Computed values

r²SCAN predicts that the complex formed by a W-on-In substitution and a Ga-on-Zn antisite in InGaZnO4 (P2/m) (cation-ordered model, 6-fold O-coordinated In site, mean neighbour distance 2.19 Å, spin moment 1 μB at charge +3 and 2 μB at charge +2) (remark: the pair isn't bound at some charges; such barriers missed their lab check, and real ones can be far lower) has a classical hole capture barrier at charge +2 from the configuration coordinate diagram of 0.14 eV.

RPBE//rev-vdW-DF2 gives MoF6 adsorbed on Si-terminated Mo3Si(110) precovered with 3.0 N(CH3)2 per nm² (1.35 nm² cell) (remark: the same calculation in rev-vdW-DF2 missed its lab check on clean surfaces; the layer rearranges into a higher form than its reference, and a lower one may exist) an adsorption energy (negative values indicate binding) of -0.68 eV and an adsorption energy difference from the bare surface (positive if weaker) of 0.58 eV.

harmonic transition-state theory on optB88-vdW//rev-vdW-DF2 predicts that the reaction Ru(cod)(CO)2* → Ru(CO)2* + cod* on Ru(0001) (cod: 1,5-cyclooctadiene) (remark: the same calculation in rev-vdW-DF2 missed its lab check on barriers; a ligand is bound by another atom than usual; a much lower path may exist; DFT didn't follow the whole path; the saddle is mainly another motion than the bond's breaking) has a log10 of the reverse rate coefficient in s⁻¹ per surface site at 300 °C, for unit coverages of the reacting species of 0.1.

HSE predicts that a Pd-on-Sn substitution in rutile SnO2 (charge +1, spin 1/2, about C2v symmetry, nucleus: Sn with 6 O at 2.06 to 2.09 Å, 4.87 Å from the atom with the most spin, mean of 4 alike) (remark: the isotropic part lacks core polarization) has a Fermi contact term of the ¹¹⁹Sn hyperfine interaction of 11.5 MHz and a ¹¹⁹Sn dipolar hyperfine coupling T (A∥ = a_iso + 2T) of -0.44 MHz.

HSE06 on r2SCAN geometries predicts that an O atom (bonded to 4 In; 2.75 Å from the defect) at interstitial H (charge -1; as H on metal; nearest metals In at 1.8 Å, In at 1.9 Å, In at 2.9 Å, In at 3.2 Å and In at 3.3 Å) in amorphous In-Ga-O with In:Ga = 3:1 (remark: such values missed their lab check; a learned potential made the glass; usually not the lowest form at this charge) has a ¹⁷O quadrupolar coupling constant C_Q of 2.00 MHz.

DD-PBE0 on HSE06 geometries gives the complex formed by an interstitial N atom and a Ti-on-Hf substitution in baddeleyite-type HfO2 (+2 charge state, S = 1/2, symmetry close to C1) a N↑ − N↓ summed over all Hf atoms of 0.02 electrons, a N↑ − N↓ summed over all N atoms of 0.67 electrons, a N↑ − N↓ summed over all O atoms of 0.31 electrons and a N↑ − N↓ summed over all Ti atoms of 0.00 electrons.

rev-vdW-DF2 gives the reaction TiCpCl3* → TiCpCl2* + Cl* on Al-terminated γ-TiAl(110) precovered with 17.5 Al per nm² (1.37 nm² cell) (remark: this method missed its lab check on clean surfaces' barriers) a transition-state energy referenced to the vapour-phase reactant of -1.17 eV.

PBE0-D3(BJ)/SMD//B3LYP-D4 gives Si–Si bond scission in Si(SiH3)3-SiH3 (Si cluster model) by aqueous F⁻ in the presence of NH4⁺ (reactants plus 3 explicit H2O, preformed etchant complex conc. 1 M, direct non-adduct route) (remark: this method missed its lab check) a ΔG(separated reactants → reactant complex) at 25 °C of 29.9 kJ/mol, a ΔG(INT) relative to isolated reactants (bond cleaved, new group on central atom, T = 25 °C) of 125.4 kJ/mol, a Gibbs energy ΔG of transition state 2 (transfer of hydrogen) relative to the infinitely separated reactants at 25 °C of 138.2 kJ/mol and a ΔG of the product complex vs. separated reactants (25 °C) of 36.0 kJ/mol.

r2SCAN on HSE06 geometries gives Y on Al's site next to a vacancy of Al in alpha-Al2O3 (R-3c) (charge 0, spin 1/2, about C1 symmetry, nucleus: Al with 6 O at 1.86 to 1.94 Å, 1.89 Å from the atom with the most spin) (remark: a lower, rearranged state exists; the isotropic part lacks core polarization) an isotropic ²⁷Al HFCC of -18.6 MHz and an axial part b of the aluminum-27 hyperfine interaction (A∥ = A_iso + 2b) of 0.88 MHz.

r2SCAN ΔSCF on r2SCAN+rVV10 geometries gives an Al atom (bonded to 3 C, and to N of the surface) of intact adsorbed AlMe3 on NH2/H-terminated Si(100)-(2×1) (one of each per dimer, all NH2 on the same side of the dimer row) (surface coverage 0.85 nm⁻²) (remark: not checked against measurements) an EB(Al 2p3/2) − EB(Al 2p3/2, Al bonded to 3 C in gaseous AlMe3) of -3.11 eV, an initial-state Al 2p3/2 binding energy shift vs. Al bonded to 3 C in gas-phase AlMe3 of -1.50 eV and a ΔEFS, final-state Al 2p3/2 shift relative to Al with 3 C neighbours in free trimethylaluminium of -1.61 eV.

r2SCAN-D4//rev-vdW-DF2 predicts that the sublimation 1/3 Zn3(C5H12N3)3(Et)3(s) → ZnC7H17N3(g) (C5H12N3 has SMILES CN(C)C(=[N-])N(C)C) (molecular solid crystallizing in P-1, primitive cell containing 2 formula units) (remark: the same calculation in rev-vdW-DF2 missed its lab check on differences between like compounds) has an E_sub (no ZPE or thermal corrections) of 154.1 kJ/mol and a ΔH_sub(298 K) estimated as ΔE_static − 2RT of 149.1 kJ/mol.

HSE06 ΔSCF gives a Hf atom (bonded to 6 O at 1.96 to 2.26 Å; 3.0 Å from the defect's centre; 3.0 Å into the amorphous HfO2 from the interface) at an O vacancy with added 2 H (charge +4; 1.8 Å into the amorphous HfO2 from the interface) in a stack of bilayer of a-HfO2 on top of a-InGaZn4O7 (remark: atoms' shifts narrowly missed their lab check; one small model of the interface; includes a wider rearrangement of the stack; the passivant doesn't stay bonded at the defect; the frozen core made Hf's shifts 21% too large in test molecules) a ΔEB(Hf 4f) relative to the same atom in the defect-free system of 0.97 eV.

rev-vdW-DF2 gives an ordered monolayer of the phosphonic acid C18H39O3P (R-PO(OH)2 → RPO3* + H2, R = octadecyl) on (111) face of bare rhodium (Γ = 4.02 molecules nm⁻², 1/cell) (remark: this kind of calculation missed its lab check; such changes were mostly too negative) a Φ_coated − Φ_uncoated of -1.12 eV.

RPBE at r2SCAN's lattice predicts that the complex formed by an interstitial H atom and an interstitial H atom in A-La2O3 (charge 0, C2h symmetry, local vibrational mode: the 3rd highest of 4, mainly a rattling of the whole H2 molecule) has a harmonic vibrational frequency of 708 cm-1.

transition-state theory on PBEsol with r2SCAN+rVV10's prefactor gives one W adatom on the Cu(110) surface biaxially compressed by 1.5% (remark: not checked against measurements; the adatom is metastable, as it's lower once it enters or rearranges the surface; the adatom is partly embedded, or the surface buckles under it; the prefactor is assumed, and may be tenfold off) a single-path hopping rate in the most favourable direction at 25 °C of 1.2e+09 s⁻¹, a single-path hopping rate in the most favourable direction at 100 °C of 6.7e+09 s⁻¹, a single-path hopping rate in the most favourable direction at 250 °C of 4.7e+10 s⁻¹ and a single-path hopping rate in the most favourable direction at 400 °C of 1.4e+11 s⁻¹.

DD-PBE0 gives F_O in a-In2O3 (4-fold O site, pre-defect In–O distances 2.12/2.15/2.17/2.47 Å) (remark: a learned potential made the glass; not checked against measurements; one site in one model; includes a lasting rearrangement of the glass) a Fermi level, counted upwards from the conduction band minimum, at which the ion takes two electrons and parts into a neutral O vacancy and a distant ion (charge +1) of 0.54 eV.

RPBE//rev-vdW-DF2 predicts that the reaction Ru(EtCp)2* → Ru(EtCp)* + (EtCp)* on Al-terminated RuAl(100) precovered with 6.2 CH3 per nm² (1.61 nm² cell) (remark: only an estimate, as no saddle converged) has a transition-state energy referenced to the vapour-phase reactant of 4.30 eV.

r2SCAN with a full core hole gives an O atom (of a hydroxyl; neighbours Ga at 1.96 Å (which has 5 O), Ga at 2.05 Å (6 O), Ga at 2.14 Å (5 O); H at 0.992 Å; 0.99 Å from the defect) at interstitial H (charge +1; as a hydroxyl; nearest metals Ga at 2.4 Å, Ga at 2.4 Å, Ga at 2.5 Å, Ga at 2.5 Å and Ga at 2.6 Å) in amorphous Ga2O3 (remark: such values missed their lab check; a learned potential made the glass) a chemical shift of the O K absorption edge onset vs. the same atom with the defect absent of 1.86 eV and an O K-edge absorption centroid shift relative to the same atom without the defect of 0.66 eV.

ωB97M-V//r2SCAN+rVV10 predicts that MoO2Cl2 on fluorinated wurtzite ZnO(0001) (5.6 bridging F/nm²) (molecularly adsorbed at 0.92 per nm²) (remark: not checked against measurements; the slab has an unscreened polarization field; a bond of the surface opens) has an E_ads (negative for stable adsorption) of -2.08 eV.

ωB97M-V/SMD//B3LYP-D4 with 12 explicit outer waters gives the aqueous equilibrium [Au(C6H5N3)(H2O)]⁺ ⇌ [Au(C6H4N3)(H2O)] + H⁺ (ligand, in any protonation state: benzotriazole) (remark: this method missed its lab check; the method's mean absolute error on like measurements is 1.6 log units) a −log₁₀ Ka (T = 25 °C) of 3.3 and a standard Gibbs free energy of reaction at 25 °C of 18.9 kJ/mol.

r²SCAN predicts that an O atom (bonded to 1 In and 2 Ga; 3.28 Å from the defect) at an O vacancy with one H 3.3 Å away (charge -1; as H on metal; the missing O was bonded to 1 In and 2 Ga; the metals nearest to the vacant site are In at 1.5 Å, Ga at 1.7 Å, Ga at 2.7 Å, Ga at 3.5 Å and In at 3.7 Å) in amorphous In-Ga-O with In:Ga = 1:1 (remark: not checked against measurements; a learned potential made the glass; metals trap two of the electrons, and in HSE06 such forms are almost never as stable as charge +1; without the cell's charged background, about 0.2 eV higher per unit of positive charge; with the core hole its sign may differ) has an O 1s binding energy shift without final-state effects, relative to the O average in the defect-free film of -0.44 eV and an O 1s binding energy shift in the initial-state approximation, relative to the same atom without the defect of 0.02 eV.

transition-state theory with Eckart tunneling on ωB97M-V//ωB97X-D3(BJ) gives the gas-phase ligand-exchange reaction MoOCl3 + Zn(C2H5)2 → MoO(C2H5)Cl2 + Zn(C2H5)Cl (remark: not checked against measurements; a lower saddle may exist; overstated, as the saddle lies below the reactants) a log10 rate constant (cm3 molecule-1 s-1, 100 °C, high-P limit) of -14.1, a log10 rate constant (cm3 molecule-1 s-1, 200 °C, high-P limit) of -14.6, a log10 rate constant (cm3 molecule-1 s-1, 300 °C, high-P limit) of -14.9 and a log10 rate constant (cm3 molecule-1 s-1, 400 °C, high-P limit) of -15.1.

optB86b-vdW on r2SCAN geometries predicts that a Nb-on-Al substitution in RhAl (Pm-3m) (remark: not checked against measurements) has a Nb impurity formation energy, referenced to bulk Nb and bulk Al of 2.10 eV.

r2SCAN molecular dynamics gives a knocked-on phosphorus atom in GaP (F-43m) (one 20.6 eV recoil event along [-0.08 -1 -0.75] in a 144-atom cell at 0 K, 4-fold coordinated by Ga, launched 33° from the vector to a bonded neighbour, initial line of flight passing 0.6 Å from the P atom 3.8 Å ahead) a distance between the recoiling atom and its original site 435.67 fs into the recoil of 5.33 Å, a distance between the recoiling atom and its original site 654.67 fs into the recoil of 5.29 Å and a distance between the recoiling atom and its original site 977.89 fs into the recoil of 5.10 Å.